{"formula": "Rh(hfac)(CO)₂* → Rh(CO)₂* + hfac* on the Rh(100) surface", "case": "hfac: hexafluoroacetylacetonate", "xc": "RPBE//rev-vdW-DF2", "remark": "the saddle has no imaginary mode on a rigid slab; the barrier may be too low, as DFT didn't follow the whole path", "barrier height from the adsorbed reactant to the transition state [eV]": 0.87, "transition-state level on the energy profile, with the gas-phase reactant as zero [eV]": -0.50}
{"formula": "the reaction Ru(C6H6)(chd)* → Ru(C6H6)* + chd* on Ru(10-15) precovered with 5.9 NH per nm²", "case": "1.69 nm² cell, chd: 1,3-cyclohexadiene", "xc": "r2SCAN+rVV10//rev-vdW-DF2", "remark": "the same calculation in rev-vdW-DF2 missed its lab check on clean surfaces' barriers; the layer rearranges into a higher form than its reference, and a lower one may exist; the barrier may be far too high, as the path may not begin at the reactant's lowest pose; the search may have missed a lower arrangement of the layer; DFT didn't follow the whole path", "barrier height from the adsorbed reactant to the transition state [eV]": 0.92}
{"formula": "surface reaction (CH₃)₃CNH₂_ads → CH₃C(CH₂)(CH₃)NH₂_ads + H_ads on Ir(111) with 7.8 × 10¹⁴ cm⁻² of preadsorbed NH", "case": "surface cell area 1.03 nm²", "xc": "r2SCAN+rVV10//rev-vdW-DF2", "remark": "the same calculation in rev-vdW-DF2 missed its lab check on clean surfaces' barriers; the layer has a lower arrangement that the search missed; the barrier may be too high, as the path starts above the reactants' lowest state; the layer rearranges into a higher form than its reference, and a lower one may exist", "barrier height from the adsorbed reactant to the transition state [eV]": 1.46, "transition-state level on the energy profile, with the gas-phase reactant as zero [eV]": 0.74}
{"formula": "dissociation of adsorbed Rh(CH₂CHCH₂)(CO)₂ into adsorbed Rh(CH₂CHCH)(CO)₂ and H on C₂H₅-precovered Al/Rh-terminated RhAl(110) (4.0 C₂H₅/nm²)", "case": "surface cell area 1.01 nm²", "xc": "RPBE//rev-vdW-DF2", "remark": "the layer rearranges into a higher form than its reference, and a lower one may exist; the barrier may be too high, as the path starts above the reactants' lowest state; the reactant is unbound in this method, so this means little", "barrier height from the adsorbed reactant to the transition state [eV]": 1.83}
{"formula": "reaction Si3H8* → SiH3SiH2* + SiH3* on Ru/Si-terminated CsCl-type RuSi(110) precovered with 2.1 tmm per nm²", "case": "0.97 nm² cell, tmm: trimethylenemethane", "xc": "rev-vdW-DF2", "remark": "this method missed its lab check on clean surfaces' barriers; an adsorbate has partly split; it may split as it lands; the barrier may be far too high, as the path may not begin at the reactant's lowest pose; the layer rearranges into a higher form than its reference, and a lower one may exist", "barrier height from the adsorbed reactant to the transition state [eV]": 2.04}
{"formula": "the reaction Ta(CH3O)(NH2)* → Ta(CH3O)(NH)* + H* on N-terminated ε-TaN(10-11)", "xc": "RPBE//rev-vdW-DF2", "remark": "the barrier may be too low, as DFT didn't follow the whole path", "barrier height from the adsorbed reactant to the transition state [eV]": 1.05}
{"formula": "the reaction AlCpI* → AlI* + (Cp)* on Al/Cu-terminated θ-CuAl2(101)", "xc": "r2SCAN+rVV10//rev-vdW-DF2", "remark": "the same calculation in rev-vdW-DF2 missed its lab check", "barrier height from the adsorbed reactant to the transition state [eV]": 0.37}
{"formula": "dissociation of adsorbed N(CH₃)₃ into CH₃N(CH₂)CH₃* and H* on Al-terminated NiAl(100)", "xc": "r2SCAN+rVV10//rev-vdW-DF2", "remark": "the same calculation in rev-vdW-DF2 missed its lab check", "barrier height from the adsorbed reactant to the transition state [eV]": 1.12, "transition-state level on the energy profile, with the gas-phase reactant as zero [eV]": -0.16}